Relaxed structures from a DFT study of a Si vacancy near the interface of pseudomorphic Si0.5Ge0.5 on Si(001)

They can include metastable forms and reference structures, such as a clean host or a free molecule. Learned potentials proposed many of the starting structures, and made any amorphous part.

A periodic cell (Ge120Si359, charge +2), relaxed in HSE06:
479
Lattice="12.174 12.174 0 -12.174 12.174 0 0 0 33.1968" pbc="T T T"
Si -0.584 1.819 0.676
Ge -1.831 5.472 0.668
Ge 1.832 6.67 0.716
Si -6.71 7.97 0.688
Si 5.462 7.968 0.688
Ge -3.059 9.164 0.703
Ge 9.113 9.163 0.703
Ge 0.627 10.311 0.7
Si -7.907 11.575 0.728
Si 4.266 11.573 0.727
Ge -4.267 12.771 0.692
Ge 7.906 12.771 0.692
Si -0.583 13.991 0.674
Si -9.131 15.197 0.732
Si 3.043 15.195 0.733
Si -5.504 16.441 0.671
Si 6.671 16.441 0.672
Ge -1.831 17.645 0.668
Ge 1.833 18.843 0.718
Ge 0.627 22.485 0.702
Ge 0.024 0.022 2.112
Ge -1.178 3.629 2.1
Si 2.412 4.816 2.112
Ge -6.101 6.113 2.052
Ge 6.071 6.112 2.051
Ge -2.388 7.319 2.131
Si 1.227 8.496 2.125
Si -7.281 9.767 2.096
Si 4.892 9.766 2.096
Si -3.697 10.963 2.127
Si 8.475 10.963 2.127
Ge 0.024 12.195 2.112
Si -8.523 13.383 2.112
Si 3.651 13.382 2.112
Ge -4.928 14.628 2.109
Ge 7.246 14.628 2.109
Ge -1.178 15.801 2.099
Si 2.412 16.988 2.112
Ge -2.389 19.492 2.131
Si 1.227 20.671 2.125
Si 0.625 4.259 3.521
Ge 4.227 5.476 3.499
Ge -4.277 6.733 3.528
Si -0.537 7.88 3.521
Ge -9.118 9.153 3.508
Ge 3.056 9.152 3.51
Si -5.494 10.366 3.511
Si 6.678 10.365 3.512
Ge -1.859 11.558 3.509
Ge 10.314 11.558 3.509
Si -10.311 12.791 3.515
Si 1.863 12.79 3.515
Si -6.733 13.966 3.518
Si 5.441 13.965 3.518
Ge -3.05 15.217 3.522
Ge 9.124 15.218 3.522
Si 0.626 16.432 3.521
Ge 4.228 17.65 3.499
Ge -4.278 18.906 3.527
Si -0.538 20.053 3.519
Ge 1.221 2.43 4.944
Si 0.024 6.065 4.888
Si 3.645 7.307 4.9
Si -4.89 8.568 4.896
Si 7.281 8.566 4.896
Ge -1.181 9.702 4.907
Si -9.708 11.008 4.903
Si 2.466 11.008 4.905
Si -6.096 12.174 4.899
Si 6.077 12.174 4.899
Ge 1.222 14.602 4.944
Ge -7.315 15.794 4.943
Ge 4.86 15.793 4.943
Si 0.023 18.239 4.886
Si 3.646 19.481 4.898
Ge -1.183 21.876 4.905
Ge -3.68 4.875 4.966
Ge -2.453 13.387 4.993
Ge 9.72 13.388 4.993
Ge -3.681 17.049 4.965
Ge -1.781 5.479 6.349
Ge 1.843 6.662 6.314
Ge -6.701 7.905 6.288
Ge 5.471 7.904 6.292
Ge -3.053 9.093 6.325
Ge 0.644 10.425 6.336
Si -7.909 11.601 6.275
Si 4.264 11.601 6.278
Si -4.33 12.793 6.329
Si 7.842 12.794 6.328
Ge -1.781 17.653 6.346
Ge 1.843 18.835 6.31
Ge -3.056 21.265 6.321
Ge 0.643 22.599 6.332
Si -0.602 1.818 6.377
Si 3.034 3.058 6.366
Si -0.6 13.991 6.376
Si 3.036 15.232 6.366
Si -5.492 16.393 6.355
Si 6.683 16.393 6.355
Si -1.185 3.628 7.728
Si 2.463 4.851 7.749
Ge 1.201 8.527 7.736
Ge -7.323 9.781 7.696
Ge 4.848 9.781 7.699
Ge -3.623 10.994 7.725
Ge 8.547 10.991 7.72
Ge -8.518 13.392 7.743
Ge 3.656 13.393 7.748
Si -4.916 14.59 7.716
Si 7.257 14.59 7.718
Si -1.183 15.802 7.723
Si 2.463 17.026 7.746
Ge 1.2 20.701 7.732
Si 0.005 0.044 7.784
Si -2.455 7.28 7.759
Si 0.006 12.219 7.788
Ge -6.095 18.225 7.756
Ge 6.081 18.227 7.752
Si -2.458 19.453 7.755
Si -4.255 6.695 9.123
Ge -5.475 10.372 9.15
Ge 6.698 10.373 9.149
Si -1.791 11.555 9.146
Si 10.378 11.551 9.137
Si -6.692 14.042 9.146
Ge -3.047 15.19 9.074
Ge 9.123 15.192 9.08
Si 4.244 17.617 9.15
Si -4.254 18.869 9.123
Ge 0.629 4.239 9.159
Si 4.242 5.44 9.157
Ge -0.649 7.906 9.183
Ge -9.14 9.155 9.175
Ge 3.033 9.156 9.18
Si -10.356 12.798 9.158
Si 1.817 12.8 9.164
Si 5.484 14.043 9.152
Ge 0.629 16.414 9.155
Ge -0.651 20.079 9.177
Ge -3.664 4.874 10.522
Si -9.771 11.003 10.53
Si 2.399 11.005 10.536
Si -7.344 15.811 10.542
Si 4.83 15.82 10.54
Ge -3.663 17.043 10.513
Si -1.265 21.93 10.548
Si 1.27 2.415 10.574
Si 0.038 6.078 10.563
Ge 3.658 7.265 10.582
Ge -4.859 8.5 10.564
Ge 7.309 8.501 10.562
Si -1.26 9.757 10.554
Ge -6.062 12.242 10.575
Ge 6.11 12.239 10.581
Ge -2.435 13.366 10.556
Ge 9.735 13.356 10.552
Si 1.265 14.597 10.576
Si 0.034 18.253 10.558
Ge 3.661 19.44 10.577
Ge -1.802 5.493 11.944
Ge 0.584 10.369 11.938
Ge -7.959 11.608 11.946
Ge -1.804 17.667 11.941
Ge 0.584 22.541 11.924
Ge -0.571 1.81 11.969
Si 1.821 6.637 11.97
Si -6.683 7.882 11.967
Si 5.489 7.887 11.969
Si -3.049 9.186 11.959
Si 9.121 9.191 11.955
Ge 4.213 11.611 11.951
Si -4.236 12.796 12.012
Si 7.94 12.797 12.018
Ge -0.566 13.991 11.982
Si -9.126 15.218 11.969
Si 3.051 15.228 11.963
Ge -5.509 16.396 11.955
Ge 6.658 16.399 11.964
Si 1.821 18.811 11.96
Ge 1.217 8.487 13.34
Ge -7.277 9.734 13.329
Ge 4.882 9.732 13.338
Ge 1.216 20.661 13.328
Ge -1.214 3.654 13.413
Si 2.437 4.848 13.366
Ge 6.054 6.079 13.411
Ge -2.481 7.342 13.364
Si -3.61 10.983 13.356
Si 8.561 10.977 13.366
Si -0.019 12.158 13.391
Si -8.522 13.424 13.364
Si 3.644 13.442 13.357
Si -4.84 14.6 13.376
Si 7.332 14.601 13.383
Ge -1.216 15.848 13.426
Si 2.432 17.034 13.37
Ge 6.05 18.262 13.427
Ge -2.495 19.516 13.353
Si -0.019 24.319 13.387
Ge 1.826 12.794 14.745
Si 0.639 4.275 14.76
Si 4.212 5.456 14.797
Si -4.263 6.66 14.793
Ge -0.633 7.946 14.806
Ge 3.061 9.08 14.795
Ge -5.436 10.379 14.769
Ge 6.727 10.387 14.77
Si -1.819 11.556 14.761
Si 10.364 11.564 14.766
Ge -10.366 12.794 14.752
Ge -6.689 14.01 14.78
Ge 5.478 14.013 14.779
Si -3.076 15.238 14.783
Si 9.101 15.239 14.78
Si 0.652 16.459 14.781
Si 4.194 17.631 14.814
Si -4.27 18.841 14.79
Ge -0.636 20.121 14.785
Ge 3.066 21.249 14.774
Ge 1.226 2.468 16.205
Si -3.655 4.861 16.172
Ge 0.015 6.067 16.199
Si 3.653 7.253 16.2
Ge -4.847 8.495 16.188
Ge 7.304 8.498 16.187
Si -1.23 9.786 16.192
Ge -9.718 10.919 16.223
Ge 2.438 10.955 16.207
Si -6.085 12.18 16.192
Si 6.077 12.186 16.2
Ge -2.453 13.39 16.161
Ge 9.72 13.389 16.166
Ge 1.214 14.645 16.204
Si -7.307 15.851 16.178
Si 4.863 15.856 16.187
Si -3.665 17.04 16.163
Ge 0.003 18.283 16.228
Si 3.645 19.459 16.227
Si -1.236 21.931 16.202
Si -5.481 16.448 17.539
Si 6.696 16.443 17.541
Si -0.617 1.818 17.567
Si -1.846 5.443 17.56
Si 1.85 6.699 17.589
Si -6.702 7.885 17.567
Si 5.451 7.902 17.57
Si -3.015 9.133 17.576
Si 9.137 9.15 17.572
Si 0.577 10.354 17.576
Si -7.88 11.582 17.581
Si 4.28 11.586 17.579
Si -4.287 12.773 17.57
Si 7.882 12.78 17.57
Si -0.627 14.001 17.582
Si -9.088 15.238 17.578
Si 3.07 15.25 17.568
Si -1.86 17.62 17.562
Si 1.844 18.896 17.622
Si 0.563 22.561 17.556
Si -1.222 3.636 18.943
Si 2.457 4.875 18.941
Si -6.078 6.076 18.929
Si -2.419 7.29 18.919
Si 1.212 8.527 18.927
Si -7.33 9.717 18.895
Si 4.862 9.742 18.926
Si -3.674 10.946 18.923
Si 8.508 10.963 18.929
Si -0.018 12.176 18.934
Si -8.507 13.403 18.93
Si 3.652 13.412 18.938
Si -4.878 14.618 18.91
Si 7.295 14.618 18.916
Si -1.235 15.819 18.936
Si -6.068 18.267 18.92
Si -2.397 19.487 18.887
Si 2.437 17.069 18.97
Si -0.002 24.34 18.966
Si 0.616 4.261 20.284
Si 4.284 5.485 20.298
Si -4.251 6.693 20.279
Si -0.604 7.901 20.287
Si 3.037 9.14 20.285
Si -5.5 10.33 20.296
Si 6.689 10.343 20.287
Si -1.848 11.562 20.291
Si 10.325 11.579 20.293
Si -10.338 12.8 20.284
Si 1.819 12.784 20.283
Si -6.689 14.012 20.289
Si 5.481 14.005 20.291
Si -3.058 15.211 20.287
Si 9.119 15.216 20.289
Si 0.602 16.419 20.286
Si 4.283 17.636 20.3
Si -4.234 18.881 20.286
Si -0.592 20.086 20.275
Si 3.051 21.292 20.294
Si -3.651 4.871 21.646
Si 0.006 6.083 21.649
Si 3.658 7.313 21.642
Si -4.872 8.511 21.641
Si 7.312 8.523 21.64
Si -1.224 9.733 21.638
Si -9.778 10.948 21.62
Si 2.43 10.961 21.646
Si -6.094 12.172 21.634
Si 6.085 12.173 21.643
Si -2.448 13.387 21.647
Si -3.646 17.047 21.637
Si 0.039 18.266 21.625
Si 3.629 19.454 21.635
Si -1.187 21.928 21.618
Si 1.217 2.442 21.651
Si 9.729 13.401 21.658
Si 1.214 14.6 21.651
Si -7.296 15.832 21.653
Si 4.875 15.815 21.664
Si -0.611 1.83 23.006
Si 3.046 3.048 23.004
Si -1.823 5.476 23.004
Si 1.833 6.696 23.003
Si -6.699 7.923 22.996
Si 5.483 7.914 23.003
Si -3.045 9.127 23.004
Si 0.601 10.348 22.999
Si -7.914 11.548 22.985
Si 4.258 11.568 23.002
Si -4.268 12.775 23.006
Si 7.907 12.78 23.008
Si -0.617 13.997 23.003
Si 3.039 15.214 23.008
Si -5.471 16.441 23.008
Si 6.702 16.434 23.01
Si -1.825 17.668 22.988
Si 1.828 18.866 23.024
Si -3.031 21.29 22.989
Si 0.604 22.524 23.017
Si -8.533 13.384 24.347
Si -0.005 0.009 24.369
Si -1.217 3.655 24.367
Si 2.437 4.872 24.364
Si 6.09 6.09 24.364
Si -2.436 7.301 24.362
Si 1.215 8.523 24.358
Si -7.313 9.736 24.358
Si 4.873 9.741 24.357
Si -3.657 10.951 24.363
Si 8.536 10.954 24.352
Si -0.006 12.172 24.362
Si 3.651 13.389 24.365
Si -4.868 14.608 24.359
Si 7.306 14.607 24.369
Si -1.209 15.834 24.351
Si 2.436 17.034 24.373
Si 6.076 18.258 24.359
Si -2.424 19.48 24.362
Si 1.216 20.697 24.37
Si -3.041 3.041 25.726
Si 0.61 4.266 25.723
Si 4.263 5.477 25.721
Si -4.265 6.697 25.717
Si -0.61 7.915 25.721
Si -9.132 9.131 25.725
Si 3.044 9.131 25.714
Si -5.482 10.344 25.719
Si 6.703 10.34 25.712
Si -1.831 11.564 25.723
Si 10.347 11.565 25.727
Si -10.348 12.786 25.721
Si 1.822 12.784 25.719
Si -6.699 13.992 25.708
Si 5.478 13.998 25.721
Si -3.04 15.221 25.713
Si 0.606 16.437 25.726
Si 4.26 17.649 25.727
Si -4.257 18.868 25.721
Si -0.608 20.089 25.731
Si 1.219 2.441 27.079
Si -3.657 4.867 27.08
Si -0.002 6.091 27.083
Si 3.649 7.304 27.073
Si -4.874 8.518 27.079
Si 7.307 8.52 27.078
Si -1.221 9.74 27.082
Si -9.739 10.961 27.077
Si 2.436 10.957 27.072
Si -6.091 12.172 27.073
Si 6.093 12.169 27.072
Si -2.432 13.395 27.078
Si 9.74 13.392 27.087
Si 1.217 14.61 27.08
Si -7.305 15.819 27.073
Si 4.872 15.821 27.083
Si -3.65 17.04 27.079
Si -0.001 18.262 27.088
Si 3.648 19.476 27.08
Si -1.219 21.916 27.088
Si -0.603 1.827 28.44
Si 3.046 3.046 28.438
Si -1.83 5.479 28.439
Si 1.826 6.701 28.44
Si -6.7 7.906 28.435
Si 5.476 7.905 28.43
Si -3.05 9.132 28.44
Si 9.126 9.132 28.445
Si 0.612 10.352 28.433
Si -7.914 11.567 28.436
Si 4.263 11.563 28.43
Si -4.265 12.785 28.432
Si 7.909 12.781 28.44
Si -0.605 14 28.44
Si 3.044 15.219 28.439
Si -5.479 16.425 28.436
Si 6.696 16.429 28.444
Si -1.828 17.649 28.444
Si 1.826 18.874 28.445
Si 0.612 22.528 28.438
Si -1.215 3.652 29.799
Si 2.44 4.875 29.796
Si 6.079 6.079 29.791
Si -2.446 7.303 29.797
Si 1.218 8.532 29.795
Si -7.306 9.734 29.785
Si 4.869 9.733 29.783
Si -3.656 10.963 29.797
Si 8.518 10.961 29.803
Si -12.161 12.179 29.8
Si 0.013 12.176 29.797
Si -8.523 13.392 29.796
Si 3.653 13.389 29.792
Si -4.875 14.601 29.802
Si 7.299 14.601 29.806
Si -1.214 15.823 29.802
Si 2.44 17.047 29.8
Si 6.079 18.254 29.797
Si -2.445 19.475 29.799
Si 1.218 20.706 29.798
Si -0.614 7.919 31.142
Si 6.683 10.348 31.15
Si -5.49 10.35 31.148
Si -1.819 11.573 31.145
Si 10.356 11.574 31.148
Si -0.614 20.092 31.145
Si 0.62 4.255 31.153
Si 4.26 5.479 31.168
Si -4.276 6.695 31.157
Si -9.124 9.134 31.156
Si 3.05 9.133 31.153
Si -10.336 12.78 31.17
Si 1.839 12.778 31.167
Si -6.709 14.002 31.164
Si 5.465 14.001 31.165
Si -3.043 15.209 31.154
Si 9.132 15.21 31.155
Si 0.62 16.427 31.156
Si 4.26 17.653 31.171
Si -4.278 18.867 31.155
Si 1.237 2.436 32.529
Si -3.69 4.854 32.501
Si 0.006 6.091 32.481
Si 3.669 7.319 32.518
Si -4.896 8.524 32.508
Si 7.276 8.522 32.508
Si -1.219 9.746 32.493
Si -9.699 10.958 32.527
Si 2.475 10.957 32.525
Si -6.119 12.164 32.511
Si 6.054 12.163 32.511
Si -2.406 13.394 32.515
Si 9.768 13.395 32.517
Si 1.239 14.607 32.529
Si -7.33 15.821 32.535
Si 4.845 15.82 32.536
Si -3.69 17.027 32.5
Si 0.006 18.264 32.483
Si 3.669 19.493 32.52
Si -1.219 21.92 32.495

A periodic cell (Ge120Si359, charge +1, net moment 1 μB), relaxed in HSE06:
479
Lattice="12.174 12.174 0 -12.174 12.174 0 0 0 33.1968" pbc="T T T"
Si -0.583 1.82 0.674
Ge -1.829 5.473 0.666
Ge 1.835 6.671 0.716
Si -6.708 7.973 0.685
Si 5.464 7.97 0.688
Ge -3.057 9.166 0.701
Ge 9.115 9.165 0.703
Ge 0.629 10.312 0.699
Si -7.904 11.576 0.725
Si 4.268 11.575 0.726
Ge -4.265 12.773 0.689
Ge 7.907 12.772 0.691
Si -0.582 13.994 0.673
Si -9.129 15.197 0.732
Si 3.045 15.197 0.732
Si -5.502 16.443 0.67
Si 6.673 16.443 0.67
Ge -1.83 17.647 0.667
Ge 1.835 18.845 0.716
Ge 0.628 22.486 0.7
Ge -6.101 6.114 2.05
Ge 0.023 0.022 2.112
Ge -1.179 3.629 2.099
Si 2.411 4.815 2.112
Ge 6.071 6.112 2.052
Ge -2.388 7.32 2.13
Si 1.227 8.497 2.125
Si -7.281 9.767 2.095
Si 4.891 9.766 2.096
Si -3.698 10.964 2.126
Si 8.474 10.962 2.128
Ge 0.024 12.196 2.112
Si -8.523 13.383 2.111
Si 3.651 13.382 2.112
Ge -4.928 14.629 2.108
Ge 7.246 14.629 2.108
Ge -1.178 15.803 2.1
Si 2.412 16.989 2.112
Ge -2.39 19.493 2.132
Si 1.227 20.671 2.125
Si 0.624 4.258 3.522
Ge 4.226 5.474 3.501
Ge -4.277 6.732 3.528
Si -0.538 7.878 3.521
Ge -9.118 9.152 3.508
Ge 3.055 9.15 3.511
Si -5.495 10.365 3.511
Si 6.677 10.362 3.514
Ge -1.859 11.557 3.509
Ge 10.314 11.556 3.51
Si -10.312 12.79 3.515
Si 1.863 12.789 3.515
Si -6.734 13.964 3.519
Si 5.441 13.964 3.519
Ge -3.051 15.216 3.523
Ge 9.124 15.217 3.523
Si 0.626 16.431 3.521
Ge 4.229 17.649 3.499
Ge -4.279 18.904 3.529
Si -0.538 20.053 3.52
Ge 1.219 2.426 4.946
Si 0.021 6.063 4.891
Si 3.642 7.304 4.903
Si -4.893 8.566 4.897
Si 7.277 8.561 4.9
Ge -1.185 9.7 4.908
Si -9.71 11.006 4.904
Si 2.463 11.006 4.906
Si -6.099 12.171 4.9
Si 6.076 12.171 4.901
Ge 1.221 14.601 4.945
Ge -7.318 15.79 4.946
Ge 4.859 15.791 4.945
Si 0.021 18.237 4.888
Si 3.644 19.479 4.9
Ge -1.185 21.873 4.907
Ge -3.681 4.873 4.968
Ge -2.457 13.385 4.995
Ge 9.719 13.385 4.995
Ge -3.685 17.046 4.968
Ge 1.84 6.656 6.318
Ge -6.704 7.902 6.291
Ge 5.466 7.896 6.298
Ge -3.057 9.089 6.327
Ge 0.641 10.421 6.337
Si -7.913 11.597 6.278
Si 4.262 11.596 6.279
Si -4.335 12.789 6.332
Si 7.842 12.789 6.331
Ge -1.784 17.65 6.348
Ge 1.841 18.833 6.313
Ge -3.058 21.261 6.324
Ge 0.641 22.595 6.335
Si -0.603 1.813 6.38
Si 3.031 3.052 6.37
Ge -1.783 5.475 6.354
Si -0.604 13.988 6.377
Si 3.034 15.228 6.369
Si -5.496 16.388 6.359
Si 6.683 16.389 6.359
Si -1.185 3.621 7.732
Ge 1.195 8.522 7.738
Ge -7.328 9.777 7.701
Ge 4.844 9.776 7.702
Ge -3.632 10.988 7.729
Ge 8.544 10.986 7.725
Ge -8.524 13.384 7.749
Ge 3.654 13.387 7.75
Si -4.924 14.584 7.722
Si 7.258 14.584 7.722
Si -1.188 15.797 7.726
Si 2.46 17.022 7.749
Ge 1.196 20.695 7.737
Si 0.003 0.037 7.789
Si 2.457 4.842 7.755
Si -2.462 7.277 7.763
Si 0 12.214 7.787
Ge -6.105 18.213 7.766
Ge 6.077 18.223 7.755
Si -2.463 19.448 7.76
Si -4.261 6.691 9.131
Si -1.798 11.547 9.146
Si 10.377 11.543 9.144
Ge -3.053 15.185 9.078
Ge 9.125 15.18 9.086
Si -4.261 18.862 9.128
Ge 0.626 4.227 9.169
Si 4.232 5.422 9.17
Ge -0.654 7.899 9.186
Ge -9.146 9.15 9.181
Ge 3.027 9.147 9.183
Ge -5.483 10.367 9.157
Ge 6.694 10.366 9.152
Si -10.361 12.789 9.167
Si 1.812 12.793 9.162
Si -6.7 14.033 9.155
Si 5.483 14.035 9.153
Ge 0.624 16.41 9.158
Si 4.241 17.613 9.154
Ge -0.656 20.074 9.183
Ge -3.661 4.867 10.521
Si -9.779 10.993 10.542
Si 2.391 10.998 10.535
Si 4.829 15.813 10.54
Ge -3.673 17.035 10.519
Si 1.262 2.402 10.588
Si 0.033 6.07 10.566
Ge 3.651 7.254 10.585
Ge -4.871 8.495 10.574
Ge 7.304 8.494 10.567
Si -1.268 9.751 10.556
Ge -6.075 12.234 10.586
Ge 6.109 12.233 10.585
Ge 9.738 13.346 10.563
Ge -2.445 13.356 10.556
Si 1.26 14.59 10.576
Si -7.363 15.787 10.563
Si 0.027 18.245 10.563
Ge 3.654 19.433 10.584
Si -1.267 21.923 10.557
Ge 0.577 10.359 11.939
Ge 4.204 11.605 11.947
Ge -1.814 17.662 11.945
Ge 0.577 22.533 11.942
Ge -0.569 1.789 11.99
Ge -1.804 5.483 11.951
Si 1.816 6.622 11.976
Si -6.697 7.881 11.982
Si 5.482 7.878 11.97
Si -3.056 9.181 11.964
Si 9.115 9.184 11.961
Ge -7.971 11.599 11.964
Si -4.245 12.788 12.017
Si 7.94 12.782 12.024
Ge -0.573 13.978 11.976
Si -9.141 15.18 12.004
Si 3.047 15.22 11.96
Ge -5.521 16.383 11.96
Ge 6.663 16.386 11.96
Si 1.812 18.807 11.967
Ge 1.21 8.475 13.341
Ge 4.87 9.727 13.333
Ge 1.207 20.649 13.345
Ge -1.216 3.644 13.417
Si 2.427 4.83 13.374
Ge 6.043 6.068 13.412
Ge -2.483 7.335 13.366
Ge -7.299 9.729 13.356
Si -3.62 10.976 13.362
Si 8.562 10.967 13.378
Si -0.026 12.149 13.392
Si -8.563 13.376 13.42
Si 3.64 13.436 13.356
Si -4.856 14.587 13.385
Si 7.335 14.591 13.383
Ge -1.231 15.831 13.418
Si 2.429 17.025 13.367
Ge 6.061 18.251 13.419
Ge -2.501 19.51 13.361
Si -0.021 24.302 13.417
Ge 1.822 12.785 14.743
Si 0.636 4.249 14.773
Si 4.203 5.442 14.802
Si -4.261 6.654 14.798
Ge -0.634 7.934 14.811
Ge 3.055 9.071 14.794
Ge -5.444 10.373 14.78
Ge 6.712 10.383 14.761
Si -1.825 11.55 14.764
Si 10.361 11.537 14.791
Ge -6.706 13.992 14.792
Ge 5.479 14.001 14.774
Si -3.089 15.231 14.786
Si 9.101 15.226 14.786
Si 0.643 16.435 14.764
Si 4.21 17.605 14.797
Si -4.285 18.834 14.789
Ge -0.655 20.134 14.799
Ge 3.039 21.254 14.811
Ge -10.384 12.688 14.852
Ge 1.217 2.438 16.216
Si -3.653 4.853 16.172
Ge 0.01 6.05 16.201
Si 3.638 7.241 16.2
Ge -4.845 8.489 16.195
Ge 7.266 8.492 16.174
Si -1.229 9.779 16.193
Ge 2.437 10.948 16.206
Si -6.119 12.16 16.208
Si 6.076 12.179 16.2
Ge -2.469 13.383 16.164
Ge 9.721 13.379 16.172
Ge 1.207 14.636 16.203
Si -7.317 15.839 16.185
Si 4.872 15.843 16.183
Si -3.673 17.037 16.164
Ge -0.027 18.261 16.2
Si 3.693 19.447 16.2
Si -1.247 21.929 16.249
Ge -9.835 10.794 16.392
Si 9.087 9.143 17.549
Si -5.489 16.443 17.54
Si 6.698 16.44 17.542
Si 1.903 18.726 17.486
Si -0.615 1.778 17.588
Si -1.846 5.428 17.568
Si 1.84 6.69 17.592
Si -6.691 7.891 17.586
Si 5.43 7.893 17.568
Si -3.009 9.131 17.58
Si 0.577 10.353 17.577
Si -7.912 11.542 17.606
Si 4.28 11.577 17.577
Si -4.305 12.763 17.575
Si 7.879 12.776 17.571
Si -0.637 14.002 17.581
Si -9.097 15.221 17.585
Si 3.079 15.228 17.556
Si -1.877 17.634 17.567
Si 0.457 22.236 17.86
Si -1.219 3.616 18.943
Si 2.454 4.867 18.943
Si -6.068 6.074 18.93
Si -2.415 7.284 18.92
Si 1.211 8.525 18.926
Si -7.289 9.722 18.939
Si 4.859 9.737 18.926
Si -3.651 10.951 18.93
Si 8.503 10.961 18.929
Si -0.008 12.184 18.932
Si -8.515 13.386 18.94
Si 3.662 13.404 18.938
Si -4.881 14.616 18.912
Si 7.298 14.617 18.916
Si -1.236 15.83 18.928
Si -6.072 18.266 18.919
Si -2.411 19.518 18.883
Si 2.463 17.037 18.979
Si -0.015 24.287 18.967
Si -0.474 20.312 19.991
Si 0.615 4.253 20.286
Si 4.281 5.486 20.295
Si -4.245 6.701 20.284
Si -0.602 7.902 20.289
Si -9.099 9.113 20.288
Si 3.033 9.146 20.286
Si -5.463 10.338 20.301
Si 6.685 10.346 20.285
Si -1.83 11.572 20.291
Si 10.308 11.607 20.306
Si -10.35 12.773 20.287
Si 1.821 12.805 20.281
Si -6.692 14.007 20.291
Si 5.486 14.01 20.292
Si -3.057 15.221 20.283
Si 9.117 15.226 20.291
Si 0.595 16.463 20.274
Si 4.297 17.653 20.31
Si -4.234 18.892 20.27
Si 0.065 18.422 21.477
Si 1.221 2.431 21.646
Si -3.648 4.879 21.649
Si 0.01 6.081 21.648
Si 3.658 7.317 21.64
Si 7.313 8.527 21.636
Si -1.215 9.739 21.639
Si -9.737 10.942 21.627
Si 2.431 10.976 21.643
Si -6.08 12.176 21.64
Si 6.086 12.177 21.643
Si -2.439 13.399 21.644
Si 1.214 14.635 21.64
Si -3.635 17.067 21.625
Si 3.677 19.484 21.649
Si -1.188 21.937 21.58
Si -4.852 8.519 21.652
Si 9.718 13.421 21.667
Si -7.29 15.835 21.651
Si 4.882 15.824 21.662
Si -1.77 17.739 22.901
Si -0.608 1.835 23.006
Si 3.05 3.048 23
Si -1.818 5.481 23.006
Si 1.835 6.701 23.002
Si -6.673 7.92 23.011
Si 5.485 7.921 22.998
Si -3.031 9.133 23.009
Si 0.607 10.36 22.998
Si -7.906 11.562 22.993
Si 4.259 11.577 23
Si -4.258 12.786 23.005
Si 7.904 12.788 23.013
Si -0.609 14.019 22.994
Si 3.041 15.229 23.002
Si 6.707 16.441 23.014
Si -5.459 16.452 22.999
Si 1.831 18.896 22.971
Si -3.015 21.302 22.963
Si 0.61 22.53 22.985
Si 8.544 10.956 24.34
Si -1.191 15.89 24.3
Si 2.429 17.064 24.342
Si -2.414 19.492 24.335
Si 1.222 20.709 24.347
Si 0.004 0.006 24.355
Si -1.212 3.659 24.368
Si 2.442 4.874 24.36
Si -6.078 6.091 24.371
Si 6.095 6.097 24.358
Si -2.425 7.307 24.366
Si 1.221 8.531 24.356
Si -7.297 9.745 24.358
Si 4.876 9.748 24.353
Si -3.647 10.961 24.362
Si -0.001 12.189 24.355
Si -8.515 13.394 24.352
Si 3.651 13.402 24.359
Si -4.857 14.622 24.354
Si 7.307 14.614 24.372
Si -3.037 3.046 25.726
Si 0.615 4.272 25.722
Si 4.269 5.482 25.716
Si -4.25 6.699 25.727
Si -0.601 7.923 25.723
Si -9.127 9.139 25.71
Si 3.05 9.138 25.712
Si 6.711 10.348 25.703
Si -5.473 10.352 25.719
Si -1.822 11.578 25.718
Si 10.354 11.57 25.716
Si -10.342 12.791 25.712
Si 1.826 12.794 25.715
Si -6.686 14.007 25.71
Si 5.476 14.008 25.72
Si -3.018 15.254 25.682
Si 0.612 16.455 25.706
Si 4.257 17.663 25.71
Si -4.243 18.878 25.702
Si -0.6 20.098 25.711
Si 1.224 2.444 27.075
Si -3.647 4.87 27.085
Si 0.005 6.097 27.083
Si 3.655 7.309 27.07
Si -4.866 8.526 27.079
Si 7.315 8.525 27.067
Si -1.214 9.751 27.079
Si -9.733 10.966 27.068
Si 2.44 10.966 27.068
Si -6.081 12.182 27.07
Si 6.096 12.175 27.065
Si -2.421 13.42 27.058
Si 9.746 13.393 27.082
Si 1.219 14.626 27.067
Si -7.297 15.829 27.073
Si 4.867 15.835 27.073
Si -3.642 17.053 27.068
Si 0.004 18.274 27.075
Si 3.65 19.486 27.07
Si -1.213 21.92 27.077
Si -0.598 1.831 28.437
Si 3.051 3.051 28.434
Si -1.821 5.482 28.442
Si 1.833 6.706 28.439
Si -6.696 7.912 28.429
Si 5.484 7.911 28.422
Si -3.042 9.14 28.439
Si 9.132 9.137 28.436
Si 0.618 10.36 28.431
Si -7.908 11.573 28.429
Si 4.267 11.569 28.425
Si -4.253 12.801 28.42
Si 7.913 12.786 28.434
Si -0.6 14.012 28.431
Si 3.045 15.228 28.432
Si -5.469 16.436 28.43
Si 6.695 16.436 28.438
Si -1.821 17.659 28.435
Si 1.829 18.881 28.437
Si 0.618 22.533 28.43
Si -1.21 3.654 29.799
Si 2.445 4.878 29.794
Si 6.085 6.085 29.788
Si -2.441 7.309 29.796
Si 1.223 8.537 29.793
Si -7.302 9.741 29.78
Si 4.874 9.737 29.777
Si -3.649 10.976 29.789
Si 8.521 10.964 29.797
Si -12.157 12.181 29.796
Si 0.016 12.186 29.791
Si -8.519 13.396 29.792
Si 3.654 13.396 29.786
Si -4.869 14.61 29.797
Si 7.299 14.606 29.799
Si -1.21 15.832 29.796
Si 2.441 17.054 29.795
Si 6.081 18.261 29.793
Si -2.441 19.482 29.794
Si 1.222 20.711 29.793
Si -0.609 7.923 31.141
Si -5.485 10.357 31.14
Si 6.686 10.351 31.146
Si -1.814 11.58 31.141
Si 10.359 11.576 31.144
Si -0.61 20.097 31.141
Si -3.041 3.039 31.151
Si 0.625 4.257 31.153
Si 4.266 5.483 31.164
Si -4.273 6.7 31.153
Si -9.12 9.138 31.152
Si 3.055 9.137 31.15
Si -10.332 12.783 31.167
Si 1.842 12.784 31.163
Si -6.704 14.007 31.159
Si 5.466 14.005 31.161
Si -3.039 15.215 31.151
Si 0.623 16.432 31.153
Si 4.262 17.657 31.167
Si -4.272 18.872 31.152
Si 1.24 2.437 32.529
Si -3.688 4.857 32.498
Si 0.008 6.094 32.48
Si 3.672 7.321 32.516
Si -4.894 8.53 32.503
Si 7.278 8.525 32.507
Si -1.217 9.751 32.49
Si -9.697 10.961 32.525
Si 2.477 10.96 32.522
Si -6.117 12.168 32.507
Si 6.055 12.166 32.508
Si -2.404 13.399 32.513
Si 9.768 13.397 32.513
Si 1.24 14.611 32.526
Si -7.327 15.824 32.532
Si 4.846 15.823 32.533
Si -3.688 17.031 32.498
Si 0.008 18.268 32.481
Si 3.671 19.497 32.517
Si -1.218 21.923 32.493
